Q: What does r2SCAN on r2SCAN+rVV10 geometries give for a surface Hf atom (bonded to 5 O, and to N of the adsorbate; 0.8 Å below the adsorbate-free surface's top heavy atom) beside intact adsorbed HNMe2 on bare monoclinic HfO2(001) (coverage 0.95 per nm²) (remark: the surface is metastable, as it has a lower form)?
A: The Bader charge of Hf (ground state) is 2.59 e and the Bader charge of Hf (with the core hole, counting its charge) is 2.70 e.